Simulation summary

With LDA, we obtain for trigonal AlYScN3 (P3m1, #156) a Voigt–Reuss–Hill shear modulus of 130.7 GPa, a Young's modulus E in the Hill approximation of 326.0 GPa, a C11 of 390.5 GPa, a C12 of 138.5 GPa and a C13 of 107.6 GPa.
Calculations on BaCaHfSnO6 (F-43m) with PBEsol yield a unit-cell edge length a of 8.188 angstrom, a ρ_calc of 6.904 g/cm3 and a mean nearest-neighbor separation of 2.216 angstrom.
Calculations on cubic Al3YN4 (Pm-3m, #221) (on the lattice of YSc3N4) with PBE yield a hole conductivity effective mass (directional harmonic mean) of 0.197 m_0.
With r²SCAN+D3(BJ), we obtain for tetragonal tungsten diphosphide (WP2) (I4/mmm, #139) (on the lattice of WAs2) a mean nearest-neighbor separation of 2.549 angstrom and a mean P-site bond distance (CN = 4) of 2.549 angstrom.
Calculations on Fe2PtNi (Pmmm) with r²SCAN (remark: doubtful: it includes the strain energy of another functional's geometry) yield a ΔEf of -0.20 eV/atom.
Calculations on hexagonal Mo2TiC3 (P-6m2, #187) (+4.5% biaxial strain in the (0001) plane) with PBE yield a cell volume per atom of 11.3 A^3/atom.
Calculations on KLaTi2O6 (P4/mmm) (+3% biaxial strain in the (100) plane, other dimensions held) with LDA (remark: doubtful) yield a hole conductivity effective mass (directional harmonic mean) of 1.181 m_0.
Calculations on trigonal Sn2InAu (P-3m1, #164) with rev-vdW-DF2 yield an electronic DOS in a window of about ±0.2 eV centered on the Fermi energy of 0.357 states/eV per atom and an average electron speed at the Fermi level of 9.311 10⁵ m/s.
With optB86b-vdW, we obtain for a nanosheet of Bi2Sb2SeTe5 (remark: doubtful) an ionization energy of 5.21 eV.
Calculations on tetragonal VTaCN (P4/mmm, #123) with revPBE yield an electronic DOS in a window of about ±0.2 eV centered on the Fermi energy of 0.659 states/eV per atom, an average electron speed at the Fermi level of 4.601 10⁵ m/s, a spin polarisation near the Fermi level of 31.83 % and a highest spin moment of any atom of 0.645 μB.
With MEAM (force field), we obtain for tetragonal Ni6FeMn (P4/mmm, #123) (+3.6% biaxial strain in the (110) plane) a cell volume per atom of 11.8 A^3/atom.
With MACE-MPA-0 (machine-learned potential), we obtain for cubic Co4MoNb (F-43m, #216) (+3% uniaxial strain along [111]) a total energy per atom referenced to zero strain of 5.184 meV per atom and a σ_uniaxial (tensile > 0) of 4.292 GPa.
Calculations on Na2LiTlF6 (Fm-3m) with PBEsol yield a ρ_calc of 4.457 g/cm3, a mean nearest-neighbor separation of 2.168 angstrom, a unit-cell edge length a of 8.210 angstrom and a mean Tl-site bond distance (CN = 6) of 2.143 angstrom.
With PBEsol, we obtain for orthorhombic Ni5CoPtMn (Pmmm, #47) a cell volume per atom of 11.3 A^3/atom.
Calculations on PtCu (Pm-3m) with LDA yield an electronic DOS in a window of about ±0.2 eV centered on the Fermi energy of 1.009 states/eV per atom, an average electron speed at the Fermi level of 3.206 10⁵ m/s and a ΔE relative to Amm2 of -231.0 meV per atom.
With Stillinger-Weber (force field), we obtain for orthorhombic Zn3Cd4Se7 (Imm2, #44) (remark: without LO-TO splitting) a highest-frequency Γ mode without LO–TO splitting of 323 cm-1.